Simulation summary

We ran MN15 on GaAl3Ca4O10 (space group No. 12) (remark: doubtful: it includes the strain energy of another functional's geometry) and found that its alloy formation enthalpy from the Fmmm parent compounds Ca2Al2O5 and Ca2Ga2O5 is 7.428 meV/atom.